DFT-HSE06 predicts that Cu3AgPb2Te6 [P1] (remark: doubtful: it includes the strain energy of another functional's geometry) has an energy of mixing from Cu2PbTe3 and Ag2PbTe3 in the Imm2 structure of 1.799 meV/atom.

PET-MAD-S 1.6 (machine-learned potential) predicts that the copper silver lead telluride CuAgPbTe3 [P1] has an energy of mixing from Cu2PbTe3 and Ag2PbTe3 in the Imm2 structure of -0.325 meV/atom.